According to HSE06 on r2SCAN geometries, an In atom (neighbours O at 2.06, 2.09, 2.09, 2.18 and 2.51 Å; nearest metal Zn at 3.03 Å; 3.67 Å from the defect) at an O vacancy (charge +1; the missing O was bonded to 1 In and 2 Ga; nearest metals Ga at 1.5 Å, Ga at 1.7 Å, In at 2.4 Å, In at 3.4 Å and In at 3.7 Å) in amorphous InGaZnO4 quenched at 270 K/ps (remark: not checked against measurements; a learned potential made the glass; this method's Ga and In couplings were 30 to 70% too small in two measured radicals; the isotropic part lacks core polarization; this form is never the stable one in HSE06) has an isotropic ¹¹⁵In hyperfine coupling of 38.2 MHz, a principal ¹¹⁵In hyperfine value (smallest in size) of 37.6 MHz, a principal ¹¹⁵In hyperfine value (middle in size) of 38.0 MHz and a principal ¹¹⁵In hyperfine value (largest in size) of 39.1 MHz.